Computed values

compound	space group	theory	remark	excess enthalpy over a mechanical mixture of C2/m KC₂N₂I and C2/m KC₂N₂Br [meV/atom]
monoclinic K₂C₄N₄IBr	C2/m	LDA	doubtful: it includes the strain energy of another functional's geometry	1.056